DFT (LDA) gives a bilayer of PtSSe (Se-Pt-S from the bottom) on ZrS2 in AbC BaC stacking (sites lettered from the bottom, anions in capitals, strained to a common lattice) (remark: not checked against measurements) a total energy relative to the AbC AcB stacking of 26.97 meV per unit cell, a van der Waals gap (distance between facing atomic planes) of 2.925 Å, a dipole potential step (upper vacuum relative to lower vacuum) of -765.2 mV, an interlayer shear phonon frequency with the layers treated as rigid of 11.9 cm^-1 and a LB mode frequency (rigid-layer approximation) of 32.3 cm^-1.

optB86b-vdW gives ZrSe2 under SnSSe (S-Sn-Se from the bottom), AbC BaC-stacked bilayer (site order bottom to top, uppercase = anion, coherently strained layers) (remark: not checked against measurements; sensitive to the choice of valence shells) a total energy relative to the AbC AcB stacking of 10.91 meV per unit cell and a van der Waals gap (distance between facing atomic planes) of 3.015 Å.

r²SCAN+rVV10 gives an antiparallel bilayer of CdI2-type CaBr2 with its upper layer shifted 1/6 of the cell's long diagonal from AbC CbA stacking (sites lettered from the bottom, anions in capitals, AbC AcB is at 1/3) (remark: not checked against measurements) a total energy relative to the AbC AcB stacking of 42.52 meV per unit cell, a van der Waals gap (distance between facing atomic planes) of 3.619 Å and a dipole potential step (upper vacuum relative to lower vacuum) of -5.2 mV.

optB86b-vdW gives PtSe2 under SnSSe (S-Sn-Se from the bottom), AbC BaC-stacked bilayer (site order bottom to top, uppercase = anion, coherently strained layers) (remark: not checked against measurements; sensitive to the choice of valence shells) a total energy relative to the AbC AcB stacking of -11.71 meV per unit cell and a van der Waals gap (distance between facing atomic planes) of 2.901 Å.